{"formula": "hexagonal HfGe2 (hafnium digermanide)", "sg": "P6/mmm", "xc": "WC", "mean density of states in a window of roughly ±0.2 eV centred on EF [states/eV per atom]": 0.511, "mean Fermi velocity ⟨vF⟩ [10⁵ m/s]": 7.045}
{"formula": "Cu2HgGeTe4", "sg": "C2", "xc": "PBEsol", "relative energy vs. I-42m ordering [meV atom⁻¹]": 13.74}
{"formula": "rhombohedral Nb2Cr3Ru", "sg": "R-3m", "xc": "r2SCAN", "cell volume per atom [Å³/atom]": 14.1}
{"formula": "MgZn4Se2Te3", "sg": "R3m", "case": "-2% uniaxial strain along [11-20]", "xc": "PBEsol", "hole effective mass mh* harmonically averaged over directions [m0]": 0.222, "E_strain [meV atom⁻¹]": 2.212, "uniaxial stress (tension positive) [GPa]": -1.283}
{"formula": "tetragonal V5CoSi2", "sg": "P-4m2", "xc": "HSE06", "incompressibility [GPa]": 229}
{"formula": "monoclinic Pt3Cu7", "sg": "Cm", "xc": "r2SCAN", "E_f [eV/atom]": -0.09}
{"formula": "rhombohedral Ni3PtCu3", "sg": "R3m", "xc": "EAM (force field)", "lowest optical-branch frequency at the BZ center (negative for an imaginary mode) [cm^-1]": 42.79}
{"formula": "cubic MgZnPt6", "sg": "Fm-3m", "case": "-2.4% biaxial strain parallel to (111), zero out-of-plane strain", "xc": "HSE06", "calculated VBM–CBM gap [eV]": 0.00}
{"formula": "Ag2Li2TiS4", "sg": "Cm", "xc": "PBEsol", "remark": "doubtful", "hole effective mass mh* harmonically averaged over directions [m0]": 2.526}
{"formula": "Mg2ZrTaN4", "sg": "Cmmm", "xc": "r2SCAN+SOC", "calculated VBM–CBM gap [eV]": 0.00}
{"formula": "rhombohedral Zr3Ge2SiN8", "sg": "R3m", "xc": "SevenNet-0 (machine-learned potential)", "remark": "without LO-TO splitting", "ω_max(Γ) [cm^-1]": 822}
{"formula": "tetragonal Pt5GaAs", "sg": "P4/mmm", "xc": "r2SCAN+rVV10", "mean density of states in a window of roughly ±0.2 eV centred on EF [states/eV per atom]": 0.154}
{"formula": "MnB", "sg": "Cmcm", "case": "-0.8% biaxial strain in the (010) plane", "xc": "HISS", "calculated VBM–CBM gap [eV]": 0.00, "measured": "unstrained MnB (Pnma): band gap 0 eV (a metal, no gap)"}
{"formula": "orthorhombic TaAs2SbO10", "sg": "Fmm2", "case": "at a pressure of 8 GPa", "xc": "r2SCAN", "unit-cell edge length a [Å]": 6.938, "cell length b [Å]": 7.160, "lattice constant c [Å]": 12.13, "mass per unit volume [g/cm3]": 6.750, "nearest-neighbor distance averaged over all atoms [Å]": 1.806, "average nearest-neighbor distance at the 6-coordinate Sb site [Å]": 1.940}
{"formula": "trigonal Zr3CrAl2C2", "sg": "P3m1", "xc": "BEEF-vdW", "E_f [eV/atom]": -0.49}
{"formula": "tetragonal Tl2NiCl5", "sg": "I4mm", "xc": "mBJ", "hole effective mass mh* harmonically averaged over directions [m0]": 1.299, "maximum site-projected spin moment [μB]": 1.096}